Calculated properties

A neutral Al-site vacancy (next to 9 Al and 2 Mn) in MnFeAl₁₂ (Amm2) (28-atom cell) was studied in r2SCAN (remark: doubtful: the cells may be in different spin or electronic states, so their differences needn't come from the stated change), where its density of states within about 0.4 eV of the Fermi energy equals 0.323 states/eV per atom.